DFT results

An In atom (with a share of the trapped electrons; neighbours O at 2.22, 2.32 and 2.34 Å; nearest metal Zn at 2.77 Å; 4.44 Å from the defect) at interstitial H (charge -1; as a hydroxyl; nearest metals Ga at 2.4 Å, In at 2.5 Å, Zn at 2.5 Å, In at 2.8 Å and In at 2.8 Å) in amorphous InGaZnO4 (cooled at 270 K/ps) was studied in LAK ΔSCF on r2SCAN geometries (remark: not checked against measurements; a learned potential made the glass; metals trap two of the electrons, and in HSE06 such forms are almost never as stable as charge +1; includes a lasting rearrangement of the glass; without the cell's charged background, about 0.2 eV higher per unit of positive charge), where its core-level In 3d binding-energy shift (relative to its element's mean in the defect-free film) equals -0.14 eV.